Relaxed structures from a DFT study of interstitial H near the interface of SiO2 on Si(001) (model 2)

They can include metastable forms and reference structures, such as a clean host or a free molecule. Learned potentials proposed many of the starting structures, and made any amorphous part.

A periodic cell (H7O84Si167, charge +1), relaxed in r2SCAN:
258
Lattice="12.1738 0 0 0 12.1738 0 0.0833 -0.0539 29.9199" pbc="T T T"
H 12.102 8.195 0.07
Si 9.057 6.964 0.242
Si 7.02 10.759 0.547
Si 4.076 5.247 0.687
O 7.837 7.953 0.67
Si 0.926 0.416 0.819
O 8.576 5.598 0.967
H 3.521 1.229 1.12
Si 10.046 3.015 1.095
O 3.824 6.798 1.066
Si 11.153 7.765 1.111
O 2.033 11.428 1.146
Si 4.904 1.762 1.227
Si 0.006 4.102 1.235
Si 10.9 11.65 1.256
Si 7.3 8.855 1.948
O 2.967 9.102 1.893
Si 6.137 0.057 2.219
Si 8.717 4.588 2.245
Si 1.121 2.337 2.302
Si 4.72 3.757 2.381
Si 3.519 7.652 2.421
Si 9.908 1.152 2.482
Si 12.04 6.072 2.477
Si 10.979 9.666 2.473
Si 2.499 10.568 2.457
Si 6.723 4.266 3.542
Si 5.572 7.998 3.505
Si 7.92 0.659 3.639
Si 9.018 9.189 3.625
Si 4.343 11.493 3.616
Si 2.942 2.998 3.686
Si 1.782 6.673 3.712
Si 10.26 5.454 3.83
Si 0.624 10.224 3.832
Si 11.634 1.808 3.875
Si 6.117 6.123 4.894
Si 3.664 1.156 4.977
Si 7.294 2.47 4.993
Si 9.624 7.348 5.044
Si 4.925 9.709 5.016
Si 8.478 10.991 5.021
Si 2.38 4.832 5.052
Si 0.035 12.104 5.131
Si 10.96 3.648 5.158
Si 1.209 8.428 5.168
Si 5.474 1.818 6.35
Si 4.281 5.471 6.303
Si 1.883 0.554 6.417
Si 9.1 3.025 6.422
Si 7.844 6.697 6.401
Si 11.489 7.879 6.428
Si 3.09 9.087 6.402
Si 6.692 10.35 6.404
Si 10.323 11.532 6.403
Si 0.606 4.26 6.482
Si 6.081 -0.001 7.737
Si 4.872 3.65 7.71
Si 3.669 7.26 7.737
Si 9.726 1.186 7.757
Si 1.241 2.389 7.766
Si 8.489 4.864 7.756
Si 12.129 6.077 7.808
Si 7.269 8.521 7.766
Si 10.93 9.717 7.774
Si 2.47 10.911 7.772
Si 7.908 0.574 9.103
Si 11.576 1.766 9.108
Si 3.06 3.026 9.106
Si 6.68 4.236 9.116
Si 10.309 5.444 9.144
Si 1.822 6.695 9.107
Si 5.453 7.901 9.123
Si 9.106 9.104 9.115
Si 0.609 10.321 9.11
Si 4.279 11.554 9.119
Si 2.431 4.858 10.447
Si 3.658 1.192 10.48
Si 7.282 2.38 10.459
Si 10.938 3.584 10.454
Si 6.087 6.082 10.466
Si 9.718 7.296 10.478
Si 1.213 8.511 10.486
Si 4.858 9.734 10.485
Si 8.529 10.935 10.47
Si 12.18 12.124 10.503
Si 9.116 2.939 11.804
Si 0.595 4.229 11.779
Si 4.264 5.46 11.807
Si 7.899 6.71 11.836
Si 11.539 7.914 11.836
Si 6.701 10.351 11.808
Si 1.851 0.549 11.857
Si 5.475 1.779 11.853
Si 3.027 9.146 11.851
Si 10.349 11.502 11.867
Si 1.232 2.416 13.13
Si 8.499 4.806 13.07
Si 12.12 6.048 13.118
Si 3.671 7.297 13.143
Si 9.703 1.131 13.227
Si 4.88 3.637 13.171
Si 7.357 8.591 13.191
Si 6.056 12.109 13.22
Si 10.966 9.699 13.286
Si 2.417 10.911 13.307
Si 10.263 5.419 14.442
Si 1.792 6.685 14.398
Si 11.599 1.784 14.466
Si 3.064 2.986 14.499
Si 6.739 4.23 14.497
Si 5.512 7.974 14.482
Si 7.848 0.519 14.609
Si 9.13 9.164 14.68
Si 0.581 10.322 14.714
Si 4.292 11.437 14.654
Si 2.496 4.898 15.729
Si 6.416 6.205 15.714
Si 10.946 3.605 15.767
Si 9.422 7.119 15.839
Si 3.671 1.163 15.868
Si 7.357 2.446 15.887
Si 1.15 8.345 15.94
Si 12.118 0.082 16
Si 4.88 9.583 16.101
Si 8.487 10.974 16.143
O 7.882 6.648 16.404
Si 4.208 6.157 16.826
Si 0.556 4.501 17.009
Si 11.482 7.324 17.108
Si 5.482 1.904 17.162
Si 9.329 2.595 17.191
Si 10.078 0.251 17.253
Si 1.905 0.525 17.257
Si 3.189 8.31 17.268
Si 6.759 9.98 17.534
O 12.102 5.897 17.625
H 2.268 11.433 17.947
O 4.958 3.209 18.056
O 5.987 0.873 18.296
O 1.782 1.741 18.373
Si 4.64 4.691 18.473
O 11.336 8.194 18.464
H 11.517 2.12 18.553
Si 0.635 2.867 18.64
O 9.098 3.392 18.637
O 3.021 8.502 18.889
Si 6.052 11.613 19.04
Si 7.312 8.428 19.334
O 9.865 10.189 19.263
O 8.849 7.839 19.359
Si 10.5 11.671 19.421
O 6.261 7.173 19.511
Si 10.244 8.657 19.539
O 4.582 11.309 19.652
O 12.085 11.677 19.825
O 4.961 4.972 20.001
O 0.719 3.462 20.151
O 7.127 11.735 20.247
Si 8.942 3.251 20.253
Si 2.924 8.31 20.501
O 7.944 2.02 20.554
H 7.135 9.238 20.559
O 9.704 0.136 20.683
Si 5.408 6.415 20.677
O 2.361 -0.004 20.768
O 10.393 2.98 20.899
O 1.429 7.871 20.911
O 8.261 4.538 20.978
O 4.051 7.229 20.992
O 10.965 8.582 20.965
Si 3.675 11.242 20.989
Si 8.165 0.499 21.053
Si 0.782 12.13 21.134
O 3.241 9.706 21.224
Si 11.941 2.894 21.348
O 0.236 1.383 21.652
Si 12.199 7.868 21.729
O 6.313 6.001 21.944
O 11.737 6.325 21.861
O 4.564 11.698 22.246
Si 7.365 4.801 22.322
O 0.635 11.04 22.29
H 7.958 0.346 22.493
O 12.136 3.801 22.646
O 6.596 3.436 22.745
Si 11.981 5.334 23.106
O 0.142 8.655 23.146
Si 12.225 10.23 23.544
O 8.268 5.247 23.587
O 5.001 1.575 23.742
Si 4.611 0.013 23.785
O 1.167 5.844 23.781
O 10.705 10.744 23.774
Si 6.14 2.649 24.096
O 10.794 5.482 24.171
O 3.149 11.939 24.431
O 5.713 11.397 24.646
O 9.586 3.225 24.736
Si 9.416 4.841 24.67
O 7.378 1.872 24.804
O 8.214 10.678 24.781
O 0.965 10.516 24.854
O 3.275 5.223 25.008
O 5.652 6.354 24.981
O 6.353 8.882 24.982
Si 9.741 11.119 25.022
O 5.519 3.744 25.096
O 9.707 0.567 25.207
Si 1.699 5.425 25.235
Si 8.877 1.945 25.432
Si 6.743 10.402 25.37
Si 4.776 5.101 25.515
Si 2.38 10.998 25.493
O 1.004 4.002 25.627
Si 6.045 7.614 25.918
O 3.294 9.723 25.887
O 9.129 5.465 26.126
O 10.324 10.203 26.218
O 1.345 6.634 26.252
O 2.912 2.476 26.606
O 0.445 1.574 26.824
Si 1.373 2.928 26.792
O 7.342 7.267 26.817
O 4.816 7.914 26.921
O 2.139 11.774 26.886
O 8.791 2.245 27.014
O 6.689 10.55 26.999
O 4.738 5.169 27.13
H 3.618 2.66 27.236
Si 8.244 6.037 27.344
Si 3.714 9.021 27.295
O 12.016 8.513 27.502
Si 1.1 7.455 27.629
Si 11.127 9.887 27.574
Si 0.894 0.248 27.678
O 7.294 4.812 27.834
O 12.002 11.223 27.866
O 2.416 8.344 27.976
O 5.403 2.925 28.102
O 1.096 3.715 28.16
Si 5.753 4.513 28.188
O 5.505 0.305 28.268
O 4.421 10.072 28.317
Si 5.836 10.879 28.367
O 9.271 0.162 28.493
Si 8.875 1.734 28.53
O 9.157 6.595 28.56
O 0.917 6.303 28.772
O 9.992 9.796 28.753
Si 5.859 1.681 29.051
O 1.268 0.76 29.173
O 7.453 1.843 29.286
Si 1.289 4.8 29.318
O 9.877 2.654 29.404
O 5.464 5.133 29.641
Si 9.383 11.101 29.579
O 2.861 4.706 29.763

A periodic cell (H7O84Si167, charge +1), relaxed in r2SCAN:
258
Lattice="12.1738 0 0 0 12.1738 0 0.0833 -0.0539 29.9199" pbc="T T T"
H 12.13 8.193 0.058
Si 9.07 6.962 0.206
Si 7.024 10.757 0.534
Si 4.111 5.254 0.675
O 7.854 7.947 0.659
Si 0.938 0.415 0.814
O 8.605 5.59 0.929
H 3.525 1.236 1.126
Si 10.061 3.016 1.079
O 3.865 6.806 1.058
Si 11.167 7.765 1.087
O 2.046 11.429 1.141
Si 4.91 1.766 1.22
Si 0.025 4.102 1.215
Si 10.91 11.652 1.251
Si 7.316 8.854 1.934
O 2.988 9.107 1.885
Si 6.148 0.061 2.209
Si 8.736 4.597 2.224
Si 1.134 2.34 2.294
Si 4.737 3.763 2.374
Si 3.542 7.657 2.412
Si 9.922 1.159 2.473
Si 12.055 6.074 2.457
Si 10.995 9.664 2.459
Si 2.515 10.571 2.451
Si 6.742 4.278 3.529
Si 5.591 8.007 3.501
Si 7.932 0.668 3.628
Si 9.034 9.196 3.614
Si 4.356 11.502 3.61
Si 2.956 3.009 3.677
Si 1.796 6.681 3.698
Si 10.275 5.464 3.815
Si 0.636 10.229 3.822
Si 11.647 1.818 3.868
Si 6.133 6.132 4.888
Si 3.68 1.168 4.969
Si 7.313 2.484 4.982
Si 2.394 4.844 5.044
Si 9.641 7.357 5.036
Si 4.941 9.719 5.01
Si 8.494 11.001 5.01
Si 0.05 12.113 5.121
Si 10.975 3.662 5.15
Si 1.224 8.436 5.16
Si 5.491 1.835 6.34
Si 4.295 5.485 6.298
Si 1.897 0.569 6.409
Si 9.116 3.039 6.417
Si 7.86 6.709 6.396
Si 11.503 7.893 6.424
Si 3.105 9.099 6.395
Si 6.708 10.365 6.396
Si 10.338 11.545 6.394
Si 0.62 4.276 6.478
Si 6.1 0.018 7.728
Si 4.887 3.664 7.704
Si 3.683 7.276 7.734
Si 9.743 1.199 7.752
Si 1.256 2.404 7.761
Si 8.505 4.879 7.755
Si 12.147 6.095 7.808
Si 7.283 8.535 7.759
Si 10.942 9.735 7.771
Si 2.488 10.927 7.764
Si 7.925 0.588 9.1
Si 11.59 1.782 9.106
Si 3.074 3.042 9.103
Si 6.691 4.255 9.112
Si 10.324 5.467 9.145
Si 1.838 6.719 9.11
Si 5.466 7.922 9.121
Si 9.113 9.125 9.113
Si 0.626 10.342 9.102
Si 4.297 11.578 9.11
Si 2.452 4.878 10.444
Si 3.676 1.21 10.482
Si 7.29 2.394 10.451
Si 10.952 3.603 10.451
Si 6.1 6.103 10.462
Si 9.733 7.323 10.478
Si 1.237 8.546 10.49
Si 4.874 9.763 10.478
Si 8.528 10.948 10.479
Si 12.2 12.142 10.501
Si 9.121 2.965 11.794
Si 0.612 4.251 11.774
Si 4.278 5.488 11.808
Si 7.911 6.739 11.832
Si 11.555 7.958 11.832
Si 6.699 10.368 11.831
Si 1.869 0.567 11.864
Si 5.492 1.795 11.859
Si 3.05 9.195 11.855
Si 10.366 11.504 11.856
Si 1.275 2.449 13.132
Si 8.499 4.83 13.064
Si 12.159 6.091 13.096
Si 3.701 7.348 13.127
Si 9.693 1.134 13.188
Si 4.908 3.66 13.167
Si 7.352 8.6 13.208
Si 10.985 9.729 13.314
Si 2.434 10.95 13.344
Si 6.029 12.123 13.251
Si 11.603 1.742 14.411
Si 10.267 5.502 14.403
Si 1.821 6.756 14.371
Si 3.099 3.039 14.515
Si 6.742 4.304 14.513
Si 5.524 7.964 14.507
Si 7.867 0.498 14.588
Si 9.139 9.164 14.686
Si 4.269 11.499 14.748
Si 0.602 10.346 14.761
Si 11.226 3.71 15.542
Si 2.616 5.017 15.679
Si 7.327 2.436 15.796
Si 6.366 6.22 15.827
Si 9.415 7.134 15.88
Si 12.154 0.146 16.026
Si 3.656 1.266 15.977
Si 1.17 8.354 15.974
Si 4.861 9.571 16.11
Si 8.466 10.955 16.15
O 7.889 6.655 16.438
H 10.206 3.363 16.774
Si 0.706 4.532 16.944
Si 4.258 6.048 17.059
Si 11.499 7.297 17.13
Si 5.545 1.975 17.213
Si 10.103 0.182 17.263
Si 3.22 8.234 17.292
Si 1.788 0.907 17.363
Si 9.066 2.361 17.364
O 12.117 5.846 17.588
Si 6.737 9.945 17.551
O 5.299 3.313 18.102
O 6.13 0.865 18.247
H 2.139 11.942 18.247
Si 1.456 2.999 18.518
O 11.337 8.083 18.533
Si 4.268 4.4 18.723
O 8.832 3.092 18.799
O 2.997 8.557 18.887
O 2.878 3.613 19.05
Si 6.047 11.618 19.02
O 9.872 10.136 19.207
O 8.831 7.806 19.404
Si 7.282 8.369 19.351
Si 10.494 11.611 19.436
O 6.237 7.115 19.486
Si 10.232 8.612 19.566
O 4.542 11.454 19.608
O 0.427 2.941 19.765
O 12.066 11.633 19.868
O 4.876 4.934 20.12
O 7.1 11.662 20.251
Si 8.797 3.105 20.44
Si 2.939 8.362 20.499
H 7.082 9.183 20.571
O 9.662 0.075 20.668
Si 5.366 6.378 20.663
O 2.326 0.041 20.794
O 7.858 1.897 20.938
O 1.437 7.967 20.939
O 10.299 2.901 20.97
O 8.172 4.463 21.046
O 4.052 7.277 20.98
O 10.953 8.636 20.996
Si 3.673 11.313 20.967
Si 8.133 0.321 21.164
Si 11.883 2.751 21.2
O 3.287 9.769 21.194
Si 0.756 12.087 21.183
O 0.153 1.3 21.744
Si 12.2 7.907 21.735
O 11.755 6.359 21.786
O 6.299 6.06 21.951
O 4.57 11.772 22.218
O 0.14 3.841 22.288
O 0.668 10.969 22.316
Si 7.279 4.827 22.372
H 7.984 12.116 22.566
O 6.462 3.504 22.821
Si 12.02 5.278 22.947
O 0.109 8.621 23.193
O 8.22 5.248 23.622
Si 12.219 10.198 23.58
O 1.153 5.781 23.727
Si 4.59 0.019 23.779
O 4.928 1.59 23.8
O 10.707 10.747 23.787
O 10.798 5.299 23.984
Si 6.068 2.662 24.149
O 3.132 11.887 24.405
Si 9.422 4.795 24.622
O 5.714 11.399 24.609
O 9.541 3.18 24.717
O 7.324 1.861 24.803
O 8.205 10.624 24.779
O 6.307 8.876 24.946
O 0.956 10.478 24.892
O 3.229 5.214 25.043
O 5.603 6.337 24.982
Si 9.722 11.096 25.028
O 9.65 0.54 25.214
O 5.47 3.723 25.197
Si 1.644 5.4 25.205
Si 6.719 10.386 25.346
Si 8.823 1.92 25.431
Si 2.385 10.966 25.498
O 0.958 3.975 25.611
Si 4.729 5.099 25.554
Si 6.05 7.601 25.888
O 3.315 9.701 25.886
O 9.224 5.457 26.087
O 1.267 6.621 26.203
O 10.316 10.191 26.224
O 2.909 2.456 26.544
O 7.397 7.257 26.712
O 0.447 1.554 26.82
Si 1.374 2.908 26.767
O 4.869 7.916 26.946
O 2.154 11.758 26.884
O 8.753 2.233 27.012
O 6.656 10.541 26.975
H 3.62 2.642 27.168
O 4.71 5.191 27.169
Si 8.286 6.033 27.276
Si 3.733 8.997 27.295
O 12.018 8.505 27.501
Si 1.09 7.433 27.595
Si 11.13 9.878 27.575
Si 0.905 0.232 27.673
O 7.302 4.829 27.76
O 2.427 8.294 27.935
O 12.011 11.21 27.863
O 5.433 2.931 28.09
O 1.153 3.694 28.147
Si 5.773 4.523 28.173
O 5.499 0.304 28.262
O 4.408 10.064 28.325
Si 5.824 10.876 28.355
O 9.283 0.157 28.485
Si 8.871 1.725 28.527
O 9.159 6.601 28.521
O 0.922 6.281 28.74
O 10 9.79 28.759
Si 5.862 1.682 29.042
O 1.28 0.751 29.166
O 7.457 1.82 29.298
Si 1.32 4.79 29.299
O 9.876 2.654 29.389
O 5.512 5.125 29.641
Si 9.39 11.101 29.576
O 2.89 4.723 29.756

A periodic cell (H7O84Si167, charge -1), relaxed in r2SCAN:
258
Lattice="12.1738 0 0 0 12.1738 0 0.0833 -0.0539 29.9199" pbc="T T T"
H 12.108 8.185 0.051
Si 9.06 6.957 0.215
Si 7.012 10.751 0.535
Si 4.097 5.251 0.678
O 7.841 7.938 0.666
Si 0.929 0.408 0.813
O 8.599 5.579 0.929
H 3.522 1.233 1.12
Si 10.051 3.01 1.084
O 3.856 6.804 1.058
Si 11.157 7.759 1.092
O 2.039 11.423 1.14
Si 4.907 1.764 1.221
Si 0.014 4.098 1.222
Si 10.901 11.644 1.249
Si 7.307 8.849 1.943
O 2.981 9.103 1.881
Si 6.141 0.056 2.211
Si 8.729 4.592 2.232
Si 1.129 2.335 2.293
Si 4.731 3.76 2.375
Si 3.535 7.655 2.416
Si 9.916 1.151 2.474
Si 12.05 6.071 2.463
Si 10.989 9.66 2.462
Si 2.508 10.567 2.454
Si 6.736 4.275 3.533
Si 5.583 8.003 3.506
Si 7.927 0.662 3.631
Si 9.028 9.192 3.618
Si 4.349 11.498 3.613
Si 2.951 3.004 3.68
Si 1.792 6.678 3.703
Si 10.27 5.46 3.82
Si 0.632 10.226 3.826
Si 11.642 1.812 3.869
Si 6.13 6.129 4.895
Si 3.676 1.164 4.973
Si 7.309 2.479 4.987
Si 2.391 4.84 5.049
Si 9.638 7.352 5.042
Si 4.939 9.718 5.015
Si 8.492 10.996 5.015
Si 0.048 12.109 5.127
Si 10.973 3.656 5.154
Si 1.22 8.434 5.166
Si 5.488 1.829 6.345
Si 4.293 5.481 6.305
Si 1.895 0.565 6.415
Si 9.114 3.034 6.422
Si 7.858 6.704 6.403
Si 11.501 7.889 6.431
Si 3.103 9.097 6.4
Si 6.707 10.36 6.402
Si 10.336 11.541 6.402
Si 0.618 4.271 6.483
Si 6.103 0.013 7.734
Si 4.886 3.658 7.71
Si 3.684 7.275 7.741
Si 9.743 1.196 7.761
Si 1.255 2.401 7.77
Si 8.505 4.873 7.762
Si 12.146 6.09 7.815
Si 7.285 8.532 7.766
Si 10.94 9.73 7.78
Si 2.488 10.924 7.771
Si 7.926 0.586 9.11
Si 11.59 1.78 9.116
Si 3.075 3.039 9.112
Si 6.693 4.243 9.119
Si 1.84 6.715 9.116
Si 5.471 7.919 9.127
Si 9.113 9.121 9.127
Si 0.627 10.337 9.11
Si 4.301 11.575 9.114
Si 10.325 5.459 9.152
Si 3.684 1.206 10.487
Si 7.298 2.389 10.468
Si 10.95 3.598 10.465
Si 2.452 4.876 10.453
Si 6.1 6.093 10.462
Si 9.731 7.313 10.488
Si 1.236 8.539 10.498
Si 4.884 9.763 10.485
Si 8.535 10.951 10.492
Si 0.031 12.137 10.508
Si 9.127 2.955 11.819
Si 0.613 4.247 11.782
Si 4.285 5.476 11.816
Si 7.908 6.712 11.836
Si 11.556 7.94 11.843
Si 6.703 10.382 11.845
Si 1.877 0.57 11.863
Si 5.494 1.796 11.873
Si 3.058 9.19 11.856
Si 10.373 11.513 11.871
Si 1.269 2.44 13.132
Si 8.487 4.814 13.092
Si 12.13 6.07 13.117
Si 3.696 7.336 13.129
Si 9.725 1.136 13.227
Si 4.926 3.663 13.188
Si 7.349 8.585 13.186
Si 10.992 9.723 13.31
Si 2.451 10.95 13.336
Si 6.06 12.146 13.28
Si 11.626 1.801 14.449
Si 10.278 5.409 14.437
Si 1.811 6.733 14.366
Si 3.095 3.043 14.499
Si 5.527 7.955 14.498
Si 7.885 0.548 14.63
Si 6.768 4.212 14.566
Si 9.131 9.134 14.657
Si 0.62 10.354 14.746
Si 4.276 11.524 14.752
Si 2.557 4.99 15.694
Si 10.99 3.61 15.756
Si 6.371 6.19 15.791
Si 9.413 7.099 15.837
Si 1.167 8.353 15.946
Si 12.17 0.136 16.001
Si 3.69 1.309 15.981
Si 7.551 2.467 15.954
Si 4.862 9.576 16.099
Si 8.489 10.924 16.104
O 7.88 6.662 16.411
Si 0.611 4.505 16.938
Si 4.248 6.051 17.008
Si 11.488 7.307 17.099
Si 10.089 0.182 17.158
Si 5.636 2.019 17.17
Si 1.794 0.928 17.345
Si 3.215 8.229 17.265
Si 9.642 2.574 17.409
Si 6.746 9.966 17.526
O 12.129 5.883 17.596
O 5.378 3.373 18.047
H 2.175 11.97 18.228
O 6.001 0.875 18.267
H 10.921 2.369 18.267
Si 1.461 3.03 18.519
O 11.316 8.15 18.475
O 8.867 3.424 18.662
Si 4.308 4.412 18.662
O 2.993 8.541 18.873
O 2.939 3.598 18.953
Si 6.03 11.628 19.011
Si 7.279 8.393 19.323
O 9.818 10.155 19.258
Si 10.478 11.637 19.33
O 8.821 7.804 19.371
O 6.234 7.142 19.497
Si 10.211 8.629 19.529
O 4.541 11.361 19.621
O 12.049 11.616 19.814
O 0.636 3.054 19.917
O 4.88 4.941 20.087
Si 8.845 3.261 20.266
O 7.074 11.732 20.255
Si 2.921 8.336 20.477
H 7.103 9.211 20.547
O 9.667 0.168 20.552
Si 5.36 6.376 20.645
O 7.877 2.029 20.676
O 2.303 0.025 20.784
O 10.325 2.982 20.865
O 1.423 7.906 20.914
Si 8.149 0.479 21.026
O 8.225 4.551 21.045
O 4.043 7.269 20.982
O 10.939 8.584 20.962
Si 3.636 11.276 20.951
Si 0.717 12.083 21.127
Si 11.883 2.77 21.192
O 3.219 9.741 21.204
O 0.091 1.282 21.701
Si 12.183 7.866 21.698
O 11.74 6.316 21.788
O 6.269 6.039 21.956
O 4.526 11.737 22.216
Si 7.296 4.834 22.343
O 0.628 10.966 22.273
O 12.226 3.779 22.403
H 8.03 0.232 22.468
O 6.522 3.472 22.789
Si 11.985 5.257 22.969
O 0.096 8.603 23.154
Si 12.204 10.181 23.53
O 8.193 5.26 23.637
O 1.133 5.765 23.731
Si 4.576 0.013 23.757
O 4.944 1.579 23.769
O 10.692 10.724 23.775
O 10.779 5.349 24.029
Si 6.085 2.653 24.112
O 3.121 11.913 24.417
Si 9.399 4.81 24.624
O 5.688 11.39 24.607
O 9.533 3.192 24.715
O 7.319 1.858 24.821
O 0.947 10.466 24.847
O 8.19 10.641 24.77
O 3.218 5.201 25.041
O 5.587 6.344 24.973
O 6.309 8.873 24.952
Si 9.713 11.096 25.007
O 5.464 3.724 25.145
O 9.656 0.542 25.203
Si 1.633 5.394 25.202
Si 6.707 10.391 25.337
Si 8.827 1.922 25.42
Si 4.725 5.091 25.527
Si 2.361 10.964 25.471
O 0.951 3.973 25.63
Si 6.031 7.599 25.887
O 3.294 9.7 25.869
O 9.196 5.454 26.101
O 1.266 6.62 26.201
O 10.294 10.192 26.217
O 2.892 2.429 26.572
O 7.363 7.246 26.733
O 0.429 1.551 26.825
Si 1.361 2.901 26.78
O 4.841 7.915 26.936
O 2.117 11.736 26.868
O 8.772 2.229 27.006
O 6.648 10.544 26.97
O 4.711 5.176 27.144
H 3.614 2.662 27.166
Si 8.264 6.026 27.288
Si 3.711 9.004 27.279
O 11.997 8.502 27.492
Si 1.075 7.433 27.589
Si 11.106 9.874 27.565
Si 0.885 0.222 27.669
O 7.292 4.815 27.776
O 2.406 8.306 27.929
O 11.984 11.206 27.862
O 5.41 2.925 28.087
O 1.136 3.684 28.16
Si 5.757 4.515 28.168
O 5.491 0.301 28.261
O 4.393 10.068 28.308
Si 5.815 10.873 28.349
O 9.268 0.153 28.488
Si 8.868 1.724 28.522
O 9.142 6.6 28.527
O 0.909 6.279 28.734
O 9.978 9.784 28.752
Si 5.851 1.679 29.041
O 1.272 0.734 29.16
O 7.447 1.831 29.28
Si 1.302 4.789 29.306
O 9.869 2.649 29.391
O 5.488 5.126 29.63
Si 9.376 11.095 29.578
O 2.874 4.726 29.755
